Simulation summary

BaLaNO in Pca21, (100) surface, 3.7 Å film / r2SCAN+D3(BJ) / specific surface energy: 0.69 J m⁻²
ZrTiSi4 in Pmma, (100) surface, 7.2 Å film / GGA-PBEsol / specific surface energy: 1.79 J m⁻²